DFT results

At the optB88-vdW//rev-vdW-DF2 level, the reaction Ru(C2H5)Cp(CO)* → Ru(C2H5)(Cp)* + CO* on Ru(0001) (remark: the same calculation in rev-vdW-DF2 missed its lab check) shows an activation energy (Ea) relative to the adsorbed reactant state of 0.12 eV.
According to rev-vdW-DF2, an ordered monolayer of the alkyne C8H6 (Ge-H* + R-C≡CH → Ge-CH=CHR*, R = phenyl) on H-passivated Ge(100)-2×1 surface with H–Ge–Ge–H dimers (3.13 molecules/nm², 2 per cell) (remark: this kind of calculation missed its lab check; such changes were mostly too negative) has a work function shift ΔΦ on coating (vacuum-level step, excluding band bending) of -0.78 eV.
At the rev-vdW-DF2 level, the reaction CH2CHCCHCHCHC* + O* → CHCHCCHCHCHC* + OH* on the Rh(111) surface (remark: not checked against measurements) shows a surface reaction energy ΔE, each adsorbate in its own cell of 0.16 eV.
According to PBEsol at r²SCAN's lattice, the F interstitial complexed with Au on a lattice site in c-silicon (charge -1, C1 but nearly Cs symmetry, local vibrational mode: the only one, mainly a stretch of Si-F) has a harmonic vibrational frequency (64-site supercell, single k-point) of 738 1/cm.
At the RPBE//r²SCAN+rVV10 level, the reaction Sn* + 4 F* + 2 Hhfac(g) → Sn vacancy + SnF2(hfac)2(g) + 2 HF(g) at a top Sn atom (originally bonded to 5 O and 1 F) on fluorinated (110) surface of rutile SnO2 bearing 9.3 F atoms per nm² (1.29 nm² supercell) (remark: r2SCAN+rVV10 missed its lab check on which materials etch; sensitive to the slab's thickness) shows an overall reaction energy per atom removed of 2.74 eV.
At the transition-state theory on r²SCAN+rVV10 level, the reaction Ru(tmm)(CO)3 → Ru(tmm)(CO)2* + CO (Ru(tmm)(CO)3 = tricarbonyl(trimethylenemethane)ruthenium) at a full inhibitor layer of 3-hexyne (bound by hexyne + H* → C6H11*; 2.7 per nm²), less one molecule per cell, on amorphous TiO2 with 4.1×10¹⁴ OH/cm² (1.46 nm² supercell, gas pressure 10 Pa) (remark: not checked against measurements; an unconfirmed saddle; one patch of a glass that a learned potential made; with estimated vibrations) shows a log10 of the prefactor of the reaction from the adsorbed state in s⁻¹ at 250 °C of 12.7 and a log10 of the rate constant from the adsorbed state in s⁻¹ at 250 °C of -2.8.
According to PBEsol + Landauer transport, B at the Σ9 (114)[1-10] symmetric tilt grain boundary in bcc W (interstitial site, solute coverage 1.17 atoms/nm²) (remark: the same calculation in r2SCAN missed its lab check on pure metals' clean boundaries; may not be converged) has an impurity-induced excess boundary resistance (resistance × area) of -0.010 fΩ m², an AR of 1.21 fΩ m², a mean probability of electron backscattering at the interface of 53.6 % and an areal Landauer conductance of 0.4421 ×10¹⁵ S/m².
According to CCSD(T) with measured sublimation enthalpies and rev-vdW-DF2's formation energy of the solid, the reaction Mo(CO)6(g) + Si2Cl6(g) + 3 H2(g) → MoSi2(s) + 6 CO(g) + 6 HCl(g) has a ΔH_298K for the reaction of 5.19 eV.